DFT results

| crystal | symmetry | case | theory | remark | result |
|---|---|---|---|---|---|
| amorphous gallium zinc oxide with an atomic Ga:Zn ratio of 2:1 | - | Zn atom (bonded to 4 O; 3.46 Å from the defect) at interstitial H (charge -1; as a hydroxyl; nearest metals Zn at 2.3 Å, Ga at 2.5 Å, Ga at 3.1 Å, Zn at 3.4 Å and Ga at 3.4 Å) | r²SCAN | not checked against measurements; a learned potential made the glass; metals trap two of the electrons; without the cell's charged background, about 0.2 eV higher per unit of positive charge; with the core hole its sign may differ | initial-state Zn 1s binding-energy shift (relative to its element's mean in the defect-free film) -0.08 eV; initial-state Zn 1s binding-energy shift (relative to the same atom without the defect) -0.16 eV |
| alpha-Al2O3 | - | Si_{Al}-C_{Al}, charge 0, atom: C with 3 O at 1.50 Å and 1 Al at 2.10 Å, part of the defect | PBEsol ΔSCF on r2SCAN geometries | such values missed their lab check; less sure, as charge may have moved towards the hole | core-level C 1s binding-energy shift (relative to C on Al's site at charge +1) -3.88 eV |
| amorphous In-Ga-Zn oxide (In:Ga:Zn = 1:1:4) | - | O atom (neighbours Ga at 1.90 Å (which has 4 O), Zn at 2.03 Å (4 O), Zn at 2.14 Å (4 O), In at 2.17 Å (4 O)), defect-free, quenched sample 6, 1 eV broadening, energy scale calibrated to ZnO's measured peak | r2SCAN with half a core hole | not checked against measurements; a learned potential made the glass | peak cross-section of the O K-edge absorption (1st of 4 peaks) 1.33 Mb; peak cross-section of the O K-edge absorption (2nd of 4 peaks) 1.21 Mb; peak cross-section of the O K-edge absorption (3rd of 4 peaks) 0.50 Mb; peak cross-section of the O K-edge absorption (4th of 4 peaks) 0.50 Mb |
| amorphous gallium zinc oxide with an atomic Ga:Zn ratio of 5:1 | - | O atom (neighbours Ga at 1.82 Å (which has 4 O), Ga at 1.86 Å (3 O), Zn at 1.95 Å (3 O); 2.93 Å from the defect) at an O vacancy (charge 0; the missing O was bonded to 3 Ga; nearest metals Ga at 1.4 Å, Ga at 1.6 Å, Ga at 2.6 Å, Ga at 3.3 Å and Ga at 3.3 Å), broadened by 1 eV, energy scale aligned to the experimental peak of ZnO | r2SCAN with a full core hole | not checked against measurements; a learned potential made the glass; includes a lasting rearrangement of the glass | peak cross-section of the O K-edge absorption (1st of 3 peaks) 1.01 Mb; peak cross-section of the O K-edge absorption (2nd of 3 peaks) 1.05 Mb; peak cross-section of the O K-edge absorption (3rd of 3 peaks) 0.58 Mb |
| an O vacancy near the interface of orthorhombic HfO2(100) on amorphous Al2O3 | - | 3.9 Å into the amorphous Al2O3 from interface 2, at a site bonded to 3 Al, Fermi level at the VBM of orthorhombic HfO2, against O2 molecules | r²SCAN | one site in one model; not checked against measurements | formation energy (charge +1) 3.93 eV; formation energy (charge 0) 6.68 eV |
| the reaction Si3H8* → SiH3SiHSiH3* + H* on Si-terminated TaSi2(10-12) precovered with 7.9 Br per nm² | - | 1.53 nm² cell | RPBE//rev-vdW-DF2 | the layer has a lower arrangement that the search missed; the surface itself rearranges; the layer rearranges into a higher form than its reference, and a lower one may exist; may include a further rebuilding of the surface; only an estimate, as no saddle converged; it binds differently on the clean surface | energy of the transition state less that on the clean surface, both relative to the gas 2.76 eV |
| Ge(111), with one H on each top Ge atom | - | etch step (*Ge)SiCl3 → *GeCl + SiCl2(g) (SiCl2 leaving), 1.25 nm² cell | HSE06-D3(BJ)//r2SCAN+rVV10 | r2SCAN+rVV10 missed its lab check on desorption | reaction energy (to the separated products) 2.45 eV |
| gas-phase ligand exchange Ir(CH2CHCHCH2)Cp + Al(CH3)3 → Ir(CH2CHCHCH2)(CH3) + Al(CH3)2Cp | - | - | transition-state theory with Eckart tunneling on ωB97M-V//ωB97X-D3(BJ) | not checked against measurements; in ωB97M-V at 300 °C it's limited by the products' separation, so only an upper bound | log10 of the reaction probability per collision (100 °C, high-pressure limit) -24.6; log10 of the reaction probability per collision (200 °C, high-pressure limit) -19.1; log10 of the reaction probability per collision (300 °C, high-pressure limit) -15.6; log10 of the reaction probability per collision (400 °C, high-pressure limit) -13.6 |
| polar orthorhombic Hf0.75Zr0.25O2 (space group 29) with cation-site Gd at 6.25% and compensating O vacancies on 1.56% of the O sublattice | - | unstressed, disorder represented by a single Hf23Zr7Gd2O63 quasirandom cell | r2SCAN+rVV10 | not checked against measurements | mean optical permittivity 4.76 |
| bare (001) surface of the monoclinic polymorph of HfO2 | - | ordered monolayer of the thiol C7H8S (R-SH → RS* + H*, R = benzyl, H* on a surface anion), 2.53 molecules per square nanometre, with 2 in the computational cell | rev-vdW-DF2 | not checked against measurements; the surface may rebuild to a lower form; includes a rearrangement of the surface | reaction energy per molecule (from the uncoated surface and the gas, negative if favourable) -1.99 eV; reaction energy per area (from the uncoated surface and the gas, negative if favourable) -5.0 eV/nm² |
| inward transport of atomic oxygen at the ScSi (010) facet terminated by scandium | - | axes c < a < b, the most weakly bound atom of an adsorbed layer of 10.3 O atoms/nm² (6 per cell), with the others left on the surface, from its most stable site up to 2.15 Å deep to that 2.15 to 4.3 Å deep | RPBE on rescaled rev-vdW-DF2 geometries | not checked against measurements; a whole plane shifted sideways, so it may depend on the slab's size; metastable, as a structure with another adatom moved lies lower; the saddle leads to a state with a displaced host atom; not the effective barrier, as the route passes a lower minimum that would trap the atom | energy of the saddle point relative to the starting site (without zero-point energy) 0.69 eV |
| α-cristobalite SiO2(101) surface with 4.9 single silanol groups per nm² | - | surface O atom (bonded to Si, and to B of the adsorbate; 0.3 Å below the adsorbate-free surface's top heavy atom) beside the adsorbed product of the step O-H* + BBr3 → O-BBr2* + HBr, coverage 0.61 × 10¹⁴ cm⁻² | r2SCAN on r2SCAN+rVV10 geometries | the product may have lower forms | Bader charge of O (ground state) -1.61 e; Bader charge of O (with the core hole, counting its charge) -0.93 e |
| β-Si3N4(0001) surface with 6.0 NH2 and 6.0 NH groups per nm² | - | Zr atom (in a molecule with no bond to the surface; bonded to 3 N and 5 C) of intact adsorbed ZrCp(NMe2)3, coverage 0.67 × 10¹⁴ cm⁻² | r2SCAN+rVV10 | - | bond length Zr-N 2.07 Å; shortest bond length Zr-C 2.58 Å; longest bond length Zr-C 2.59 Å; height above the adsorbate-free surface's top heavy atom 3.8 Å |
| an extra Zr atom in amorphous Si3N4 | - | charge +2, Fermi level at mid-gap, mean over cells' lowest sites | PBEsol on r2SCAN geometries | not checked against measurements; a learned potential made the glass; the guest binds to a flaw of the glass in some cells | solution energy (against bulk Zr) 0.13 eV; solution energy (against a free Zr atom) -6.66 eV |
| reactant adduct in the vapor-phase ligand-exchange step Al(CH3)2Cl + SiH(CH3)3 → AlH(CH3)2 + SiCl(CH3)3 | - | singlet state | PW6B95-D3(BJ)//ωB97X-D3(BJ) | not checked against measurements | enthalpy at 298 K relative to the separated reactants -41.7 kJ/mol |
| ordered Hf0.5Zr0.5O2 | Pc, No. 7 | Vac_{O}-La_{Zr}, polar orthorhombic phase, Hf and Zr in alternate (001) planes, charge 0, spin 1/2, on the O site with 1 Hf and 2 Zr at a mean 2.11 Å, about C1 symmetry, nucleus: Hf with 7 O at 2.03 to 2.26 Å, 3.51 Å from the atom with the most spin | HSE | the isotropic part lacks core polarization | principal ¹⁷⁷Hf hyperfine value (smallest in size) 20.8 MHz; principal ¹⁷⁷Hf hyperfine value (middle in size) 21.5 MHz; principal ¹⁷⁷Hf hyperfine value (largest in size) 23.2 MHz |